We ran r2SCAN+SOC on a neutral Pd antisite on the In site (Pd_In) in Ba2Pd3In (R-3m) (24-atom simulation cell) and found that its DOS within ~0.4 eV of EF is 0.419 states/eV per atom.
We ran PBEsol+DMFT on the (11-20) surface of PdAu2 (R-3m) (8.5 Å film) and found that its largest paramagnetic-state d-shell local moment at long times is 0.037 μB, its maximum instantaneous local moment of a d shell is 0.618 μB and its effective mass enhancement is 1.036.
We ran DD-RSH-CAM on Ba3MoO6 (P2_1/c) and found that its calculated largest Eg near the Fermi energy is 4.735 eV and its calculated gap between the highest occupied and lowest unoccupied levels is 4.735 eV.
When an Au substitutional on Mg (Au_Mg) in Mg2Pd8Zn (P4/mmm) (25% Au-doped) is calculated with PBEsol, the DOS within ~0.4 eV of EF is 0.789 states/eV per atom.
We ran HSE06 on a neutral O vacancy (site 1 of 4) in HfSn3O8 (P2) (24-atom cell) and found that its calculated largest Eg near the Fermi energy is 2.786 eV and its calculated gap between the highest occupied and lowest unoccupied levels is 2.786 eV.
When a neutral Ga antisite on the Al site (Ga_Al) in ordered Ga0.75Al0.25N (Pmm2) (relative to the pure elements, supercell of 32 atoms) is calculated with r2SCAN+rVV10, the energy of formation is 1.9 eV.
When LaPd2GeSb(110) (P4/nmm) (slab thickness = 8.9 Å) is calculated with PBEsol, the vacuum work function is 4.1 eV.
We ran HSE06 on a Ga substitutional on Au (Ga_Au) (14-fold site) in Mg4Au3Cu (R-3m) (substitution level 1/12) and found that its substitutional energy is 0.9 eV.
We ran MACE-MPA-0+D3(BJ) (machine-learned potential) on La3CuO6 (P2/m) and found that its compression modulus is 125 GPa.
When ZrTi2Sn2S10 (C2/m) is calculated with SOGGA (remark: doubtful: it includes the strain energy of another functional's geometry), the ΔEf is -1.0 eV atom⁻¹.
When a Gd substitutional on La (Gd_La) in La2PdO2 (I4/mmm) (substitution level 1/10) is calculated with PBEsol, the net spin magnetic moment per cell is 7 μB and the maximum local spin moment is 6.843 μB.
When Cs2PdH2 (I4/mmm) is calculated with revPBE0, the calculated largest Eg near the Fermi energy is 2.760 eV and the calculated gap between the highest occupied and lowest unoccupied levels is 2.760 eV.
When TiWO4 (Pnc2) is calculated with CHGNet 0.3.0 (machine-learned potential), the GH is 38.87 GPa, the E_Hill is 106.4 GPa, the frequency of the highest optical mode at Γ in the computed cell is 580.6 cm-1, the ν_VRH is 0.368, the isotropic aggregate VP is 5.120 km/s and the vt (polycrystal) is 2.337 km/s.
We ran HSE06 on a Bi substitutional on Te (Bi_Te) (site 5 of 6) in HfMo3Se2Te6 (P3m1) (substitution level 1/24) (remark: doubtful: it includes the strain energy of another functional's geometry) and found that its substitutional energy is 1.7 eV.
We ran r2SCAN on the (110) surface of Ti4Pt5Zn (P4/mmm) (7.9 Å film) and found that its DOS within ~0.2 eV of EF is 0.866 states/eV per atom.
When Li5NbO5 (C2/c) is calculated with HSE06, the lattice constant a is 5.645 angstrom, the unit cell dimension b is 9.220 angstrom and the length of lattice vector c is 8.944 angstrom.
We ran PBEsol on the (100) surface of CaRuAsF (P4/nmm) (8.1 Å film) and found that its vacuum work function is 3.9 eV.
When a Re substitutional on Si (Re_Si) in trinickel silicide (Ni3Si) (Pm-3m) (12.5% Re-doped) is calculated with r2SCAN, the DOS within ~0.4 eV of EF is 0.631 states/eV per atom.
We ran r2SCAN-L on a neutral Au-site vacancy (V_Au) in YRhAu2 (P4/mmm) (relative to the pure elements, supercell of 32 atoms) (remark: doubtful: it includes the strain energy of another functional's geometry) and found that its energy of formation is 1.0 eV.
We ran PBEsol+DMFT on TiIn(100) (Pmma) (slab thickness = 9.7 Å) and found that its calculated energy gap is 0.0 eV.
We ran PBEsol on Sr2InSn (P2_1/m) and found that its DOS within ~0.4 eV of EF is 0.556 states/eV per atom.
We ran PBEsol on a Zn substitutional on Pd (Zn_Pd) (5-fold site) in Ba2PtPd3Ga4 (C222) (substitution level 1/9) and found that its substitutional energy is 0.9 eV.
When Zr6Mn7(10-11) (R-3m) (slab thickness = 12.5 Å) is calculated with PBEsol, the vacuum work function is 3.5 eV.
When a Bi substitutional on Si (Bi_Si) in UOs2Si2 (Fmmm) (substitution level 1/16) is calculated with rVV10, the DOS within ~0.4 eV of EF is 0.908 states/eV per atom, the spin polarization P close to the Fermi level is 2.42 %, the net spin magnetic moment per cell is 0.125 μB and the maximum local spin moment is 1.746 μB.